| formula | system | functional | remark | energy change on ligand uptake [eV] |
|---|---|---|---|---|
| HfF4(100) with one added HfF4 unit | reaction HfBr3* + F* + SiBr4(g) → HfBr4* + SiFBr3(g) at the added Hf atom (originally bonded to 6 F), 1.52 nm² cell | rev-vdW-DF2//r2SCAN+rVV10 | not checked against measurements; a state may be metastable | -0.09 |
| (110) NiF₂ surface | reaction Ni(NH3)* + NH3(g) → Ni(NH3)2* at a top Ni atom (originally bonded to 5 F), A = 1.20 nm² per surface cell | r2SCAN+rVV10 | not checked against measurements | -0.13 |
| fluorinated bixbyite In₂O₃(111) with 3.4 F/nm² | reaction InI2* + F* + HI(g) → InI3* + HF(g) at a top In atom (originally bonded to 3 O and 3 F), A = 1.78 nm² per surface cell | ωB97M-V//r2SCAN+rVV10 | not checked against measurements; a state may be metastable | -0.39 |
| β-PbF2(111) | reaction Pb(acac)* + F* + Hacac(g) → Pb(acac)2* + HF(g) at a top Pb atom (originally bonded to 7 F), 1.35 nm² cell | ωB97M-V//r2SCAN+rVV10 | not checked against measurements; a state may be metastable; may include a rearrangement of the surface | 0.15 |